First-principles data

BN (F-43m), vacancy of B, charge -2, spin 1/2, about C3v symmetry, nucleus: B with 4 N at 1.52 to 1.59 Å, 1.52 Å from the atom with the most spin, mean of 3 alike by hybrid DFT (HSE06) => quadrupole coupling eQVzz/h of ¹¹B 0.53 MHz, field-gradient asymmetry η 0.53, net spin on the atom (in its Voronoi cell) -0.007 electrons, net s spin on the atom (in its PAW sphere) -0.004 electrons, net p spin on the atom (in its PAW sphere) -0.013 electrons